Computed values

Task: estimate the LDA result for K3ReH6 [Fm-3m].
Answer: magnetization M 0.20 μB per atom

Task: estimate the vdW-DF2 result for tetragonal Sr₂IrNiO₆ (strontium iridium nickel oxide) [I4/m, #87].
Answer: computed band gap 0.00 eV

Q: What does LDA give for Bi substituting for Sn (6-fold site) in AgIn3Sn2S8 [R3m] (1 in 4)?
A: The density of electronic states g(E) within roughly 0.4 eV on either side of the Fermi level is 0.084 states/eV per atom.

Task: estimate the MEAM (force field) result for the (1 0 1) surface plane of tetragonal Mn-Co compound MnCo₅ [P4/mmm, #123] (slab thickness = 9.5 Å).
Answer: E_surf 1.95 J m-2

Q: What does HSE06 give for the (100) surface of SrPtGa3 [I4mm] (13.1 Å film) (remark: doubtful)?
A: The density of electronic states g(E) within roughly 0.2 eV on either side of the Fermi level is 0.350 states/eV per atom.

Q: What does r²SCAN+D3(BJ) give for the (1 0 0) surface plane of orthorhombic V₅Si (vanadium silicide) [Cmmm, #65] (slab thickness = 8.1 Å)?
A: The computed band gap is 0.00 eV.

Task: estimate the HSE12s result for a (10-10)-oriented film of Sc-Ga compound Sc₃Ga (approximately 11 Å thick, with Mg on the outermost Sc sites).
Answer: computed band gap 0.00 eV

Task: estimate the LDA result for a neutral vacancy on the In sublattice in tetragonal ordered In₀.₂₅Ga₀.₅Al₀.₂₅Sb [P-42m, #111] (32-atom simulation cell).
Answer: computed highest occupied to lowest unoccupied eigenvalue gap 0.000 eV